Crystal & Space group & Theory & Resistivity times mean free path along worst axis [×10⁻¹⁶ Ω m²] & Spin polarisation of current [%] \\
\hline
La$_{2}$AgSi & #11 & DFT-r2SCAN & 45.8 & 36 \\
La4Ag2ZnAl & R-3m & DFT-r2SCAN & 19.5 & -14 \\